Calculated properties

The band of the bend of SiH bonded to two Cl and Si (the lower in wavenumber of 2 such; one mode per cell) at the reacting site after the step SiHCl3(g) → SiHCl2* + Cl* (at two bonded surface atoms (bare Si and bare Si)) on otherwise H-passivated (110) surface of Si (1.3 nm² supercell) was studied in PBEsol (remark: the product may have lower forms), where its ω_harm equals 706 cm-1. Co on Ir(110) in pseudomorphic registry (coverage of 1 monolayer) was studied in r2SCAN+rVV10, where its WF equals 4.55 eV, its d_min(first layer–Ir_sub) equals 2.49 Å, its atoms-in-molecules (AIM) charge per atom of the first layer equals 0.42 e, its absolute Hirshfeld spin moment per atom of the top layer equals 2.15 Bohr magnetons and its Ed − EF of the surface layer equals -1.70 eV. Within r2SCAN, an O atom (bonded to 2 In, 1 Ga and 1 Zn; 3.03 Å from the defect) at interstitial H (charge -1; as a hydroxyl; nearest metals Ga at 2.2 Å, Zn at 2.3 Å, Ga at 2.7 Å, Ga at 2.7 Å and In at 3.0 Å) in InGaZnO4 with an amorphous structure (remark: such values missed their lab check; a learned potential made the glass; metals trap two of the electrons, and in HSE06 such forms are almost never as stable as charge +1) is found to have a ¹⁷O NMR quadrupolar coupling parameter C_Q of 1.80 MHz and an EFG tensor asymmetry of 0.71. gaseous AgCl(PH3) (name: chloro(phosphine)silver) was studied in ωB97M-V//ωB97X-D3(BJ) (remark: not checked against measurements), where its IP_vert equals 9.42 eV, its first adiabatic ionization energy equals 9.31 eV, its EA_vert equals 0.07 eV, its adiabatic electron affinity (EA_a) equals 0.30 eV and its VDE of the anion equals 0.91 eV. An O atom (bonded to 2 In and 2 Ga; to 2 In and 1 Ga without the defect; 3.50 Å from the defect) at an O vacancy holding one H (charge -1; as H on metal; the missing O was bonded to 1 In, 1 Ga and 1 Zn; nearest metals Ga at 1.4 Å, In at 1.8 Å, Zn at 2.2 Å, In at 3.2 Å and Zn at 3.3 Å) in amorphous In-Ga-Zn oxide (In:Ga:Zn = 4:2:3) was studied in HSE06 on r2SCAN geometries (remark: such values missed their lab check; a learned potential made the glass; it may ionize in a larger cell; metals trap two of the electrons, and in HSE06 such forms are almost never as stable as charge +1), where its ¹⁷O NMR quadrupolar coupling parameter C_Q equals 2.84 MHz. Within CCSD(T)//PBE0-D3(BJ), the gas-phase reaction BMe2(acac) → BMe(acac) + Me (acac: acetylacetonato) (remark: not checked against measurements) is found to have a BDE at 298 K of 221.2 kJ mol⁻¹. Within r2SCAN + defect scattering theory, a substitutional Zr impurity at the Ru site in RuAl (ruthenium aluminide) (space group Pm-3m) (remark: not checked against measurements; may not be converged with the cell's size) is found to have a residual resistivity per atomic percent in the dilute limit of 8.93 μΩ cm per at.%. Within CCSD(T)//ωB97X-D3(BJ), the gas-phase dissociative electron attachment e⁻ + As(SiMe3)Cl2 → As(SiMe3)Cl⁻ + Cl (remark: not checked against measurements) is found to have a minimum energy thermochemically required for the reaction at 0 K of 1.36 eV. the reaction Rh(acac)(cod)* → Rh(cyclo[CCH2CH2CHCHCH2CH2CH])(acac)* + H* on Rh(211) (acac: acetylacetonate, cod: 1,5-cyclooctadiene) was studied in rev-vdW-DF2, where its breaking C-H bond distance at the TS equals 1.44 Å, its absolute value of the transition-state imaginary frequency, frozen slab equals 713 cm-1, its q_Bader(ads) at the TS equals -0.26 e and its E_ZPE(TS) − E_ZPE(IS) equals -0.12 eV. an isolated neutral Ag–In atom pair (spin-polarized (unrestricted), lowest state found) was studied in scalar-relativistic r2SCAN, where its ⟨S²⟩ at 1.4 Å equals 2.01, its ⟨S²⟩ at 1.5 Å equals 2.01, its ⟨S²⟩ at 1.6 Å equals 0.00, its ⟨S²⟩ at 1.8 Å equals 0.00, its ⟨S²⟩ at 2 Å equals 0.00 and its ⟨S²⟩ at 2.2 Å equals 0.00. An O atom (bonded to 1 In and 2 Ga at 1.90 to 2.06 Å) in amorphous ternary oxide containing indium and gallium in a mole ratio of 2 to 1 (quenched, defect-free, sample ID 2) was studied in LAK on r2SCAN geometries (remark: such values missed their lab check; a learned potential made the glass), where its ¹⁷O NMR quadrupolar coupling parameter C_Q equals 4.47 MHz. The reaction Te (adatom) + P (top layer) → Te (top layer) + P (adatom) (an adatom's exchange into the top layer) on clean GaP(110) surface (surface cell area 1.25 nm²) was studied in transition-state theory on RPBE//r2SCAN+rVV10 (remark: not checked against measurements; a lower path may exist), where its decadic logarithm of the kinetic constant for passing over the barrier, k in s⁻¹, at 400 °C equals -0.2, its decadic logarithm of the kinetic constant for passing over the barrier, k in s⁻¹, at 550 °C equals 2.2 and its decadic logarithm of the kinetic constant for passing over the barrier, k in s⁻¹, at 700 °C equals 3.9. initially bare W(110), after adsorbing 1.2 F per nm² (0.85 nm² cell) was studied in rev-vdW-DF2//r2SCAN+rVV10 (remark: r2SCAN+rVV10 missed its lab check on level shifts), where its WF equals 5.07 eV and its Δφ vs. the unmodified surface equals 0.07 eV. Within PBE0-D3(BJ), the gas-phase reaction CH3CH(CH3)OH → CH3CHOH + CH3 (remark: not checked against measurements) is found to have a heat of reaction, ΔH, at 298 K of 347.3 kJ mol⁻¹ and an entropy change on reaction at a temperature of 298 K and a pressure of 1 bar of 173 J/(mol K). the gas-phase dissociative electron attachment e⁻ + MoCl4(OtBu) → MoCl3(OtBu) + Cl⁻ was studied in ωB97M-V//ωB97X-D3(BJ) (remark: not checked against measurements), where its minimum energy thermochemically required for the reaction at 0 K equals -1.28 eV. gaseous ZnC6H15NO, the monomer of Zn4(dmae)4(Et)4 (from the crystal with space group P21/c, 4 formula units per primitive cell, an ordered model of a disordered crystal) was studied in rev-vdW-DF2, where its electric dipole moment equals 3.84 D. the gas-phase reaction InCl2Br → InCl2 + Br was studied in a collision-limit estimate on ωB97M-V//PBE0-D3(BJ) (remark: not checked against measurements), where its log10 of an upper bound on the high-pressure rate constant in s⁻¹ at 200 °C equals -16.9, its log10 of an upper bound on the high-pressure rate constant in s⁻¹ at 300 °C equals -11.0 and its log10 of an upper bound on the high-pressure rate constant in s⁻¹ at 400 °C equals -6.9. an isolated neutral K–In atom pair (lowest state found, head-on (180° c.m. scattering), c.m. energies) was studied in scalar-relativistic MP2 (remark: not checked against measurements), where its internuclear separation at closest approach for E = 1 eV equals 2.422 Å, its internuclear separation at closest approach for E = 3 eV equals 2.124 Å, its internuclear separation at closest approach for E = 10 eV equals 1.758 Å, its internuclear separation at closest approach for E = 30 eV equals 1.434 Å, its internuclear separation at closest approach for E = 100 eV equals 1.102 Å and its internuclear separation at closest approach for E = 300 eV equals 0.831 Å. an MFM capacitor at 0 V (ferroelectric: Pca21 Hf0.5Zr0.5O2 (111), both electrodes: Rh (111)) (6 cation planes thick, ordered alloy, fcc Rh strained to fit the film, abrupt single-domain model, polarization counted from cubic fluorite, polarized from bottom to top, with one O vacancy just under cation plane 2 from the bottom (by its place in the cubic fluorite), on a site that is fourfold in the bulk, one per 45 Å², neutral cell, planes counted from the interface that the polarization points away from) was studied in r2SCAN+rVV10 (remark: not checked against measurements; the defect is spread over several sites), where its DOS(EF) of cation plane 1 equals 0.075 per eV per cation, its DOS(EF) of cation plane 2 equals 0.0030 per eV per cation, its DOS(EF) of cation plane 3 equals 0.00013 per eV per cation, its DOS(EF) of cation plane 4 equals 0.00023 per eV per cation, its DOS(EF) of cation plane 5 equals 0.0046 per eV per cation and its DOS(EF) of cation plane 6 equals 0.079 per eV per cation. Within scalar-relativistic ωB97M-V, an isolated neutral Br–Y atom pair (lowest-lying state found, measured from the free-atom dissociation limit) (remark: not checked against measurements) is found to have an interaction energy ΔE_int at 1.3 Å of 57.47 eV, an interaction energy ΔE_int at 1.4 Å of 38.54 eV, an interaction energy ΔE_int at 1.5 Å of 25.00 eV, an interaction energy ΔE_int at 1.6 Å of 15.58 eV, an interaction energy ΔE_int at 1.8 Å of 4.332 eV and an interaction energy ΔE_int at 2 Å of -1.137 eV. The reaction Si-C + H2O → Si-OH + H-C of one molecule with one Si-C bond in amorphous silicon oxycarbide with 9% C and no H (modelled as Si42C10O64) (at one 1.89 Å bond picked as typical, with the attacked Si bonded to 3 O and 1 C, and the leaving C to 4 Si at angles of 107°, 114° and 117° to the bond, at the transition state) was studied in r2SCAN+rVV10 (remark: the glass is a bond-switching model), where its magnitude of the imaginary frequency with all other glass atoms fixed equals 953 cm-1, its d(Si–C) between the attacked and leaving atoms equals 2.31 Å, its internuclear distance r between the attacked silicon and the oxygen of the attacking molecule equals 1.87 Å, its separation between the incoming molecule's O and the transferred H equals 1.27 Å and its distance between the leaving-group carbon and the transferring hydrogen equals 1.32 Å. Al migration by the vacancy mechanism in fluorite-type CoSi2 (space group Fm-3m) (path: the lowest for long-range travel, on Co's site, paired with a vacancy of Co) was studied in RPBE (remark: a rival form or path lies close; not checked against measurements), where its pressure derivative of the migration barrier, dE_m/dP equals 5.1 Å^3, its biaxial strain sensitivity of the activation energy for migration, (001) plane, tension positive, signed minimum over orientations equals -115 meV/%, its strain derivative of the migration barrier for biaxial strain in the (001) plane (tensile positive), maximum over orientations equals 21 meV/%, its smallest signed change in migration barrier per unit tensile strain over all orientations, uniaxial stress along [100] equals -50 meV/% and its maximum strain derivative of the migration barrier over orientations, uniaxial stress along [100] (tensile strain positive) equals 33 meV/%. the vapor-phase elimination of atomic H from AlH2 to give AlH was studied in ωB97M-V//ωB97X-D3(BJ) (remark: not checked against measurements), where its bond dissociation energy D_0 equals 1.92 eV. V_Zr-V_Al divacancy in ZrAl (space group Cmcm) was studied in RPBE (remark: the same calculation in r2SCAN missed its lab check on diffusion in compounds), where its effective formation energy at 300 °C and exact stoichiometry equals 4.07 eV. The reaction Si-H + H2O → Si-OH + H2 of one molecule with one Si-H bond in hydrogenated amorphous SiCN with 39 atomic percent hydrogen (simulated as Si36N22C28H54) (at one 1.48 Å bond picked for a low product, with the attacked Si bonded to 2 H, 1 N and 1 C, and the leaving H to 1 Si) was studied in PBE0-D3(BJ) on r2SCAN+rVV10 geometries (remark: barely checked against measurements; the glass is a bond-switching model; probably about 0.2 eV too low, to judge by coupled cluster on molecules), where its reaction barrier measured from the free molecule and the empty glass equals 1.36 eV and its reaction barrier measured from the molecule's most stable state beside the bond equals 1.72 eV. Within harmonic transition-state theory on r2SCAN+rVV10//rev-vdW-DF2, the reaction Al(CH3CH(CH2)CH3)(CH2CHCH2)* → Al(CH3CH(CH2)CH3)* + CH2CHCH2* on Al/Ir-terminated IrAl(110) (remark: the same calculation in rev-vdW-DF2 missed its lab check on barriers) is found to have a lg(k_fwd/s⁻¹) at 200 °C of 10.0, a lg(k_fwd/s⁻¹) at 300 °C of 10.5, a lg(k_fwd/s⁻¹) at 400 °C of 10.9 and a log₁₀(k_−1/s⁻¹), reverse step, per site with θ = 1 for each reacting adsorbate, T = 300 °C of 5.6. Within r2SCAN, wurtzite AlN containing 50 at.% scandium relative to total cations ((0001)-oriented film at -3% biaxial strain, single Al24Sc24N48 special quasirandom structure) (remark: the same calculation in r2SCAN+rVV10 missed its lab check) is found to have a kt^2 of 16.4 %. Au in an interstitial position in α-quartz silica (space group P3221) was studied in HSE06 (remark: a lower state may be missing; spin-orbit coupling matters here, and is left out; less sure for a partly filled d or f shell; the carriers may be the host's own; a charge may not be stable; the host's gap may be too narrow; this method missed its lab check), where its (+1/+2) charge transition level above the VBM equals 0.73 eV and its (+1/+2) charge transition level below the CBM equals 7.09 eV. OH⁻-induced Si–Si bond breaking in water at a Si(OH)F-Si edge position of the H-passivated Si10 cage mimicking Si(100) (microsolvated by 3 extra waters, 1 mol/L etchant, associative route) was studied in r2SCAN-D4/SMD//B3LYP-D4 (remark: this method missed its lab check; the change with temperature is unreliable), where its common logarithm of the transition-state theory (TST) rate per bond per second in 1 molar etchant at 80 °C equals 3.5. The reaction N-H* + MoOF4 → N-MoF4(OH)* on (3 NH2 + 1 NH3) per 4 top Al atoms on AlN(0001) (1.00 nm² surface unit cell) was studied in optB88-vdW//r2SCAN+rVV10 (remark: r2SCAN+rVV10 missed its lab check on barriers; a lower path may exist; includes a surface proton's move; other bonds change too; the polar slab has an unscreened field), where its ETS − EIS, with the adsorbed state as initial state (IS) equals 0.79 eV. Ru(0001) with adsorbed CCH2CH2CH(O)CHC was studied in RPBE//rev-vdW-DF2 (remark: the same calculation in rev-vdW-DF2 missed its lab check), where its E_f [CH4(g)/H2O(g)/H2(g) reference] equals 7.15 eV. the gas-phase ion-pair formation e⁻ + RuCl3(OH) → RuCl2(OH)⁺ + Cl⁻ + e⁻ was studied in r2SCAN-D4//ωB97X-D3(BJ) (remark: not checked against measurements), where its minimum energy thermochemically required for the reaction at 0 K equals 7.95 eV.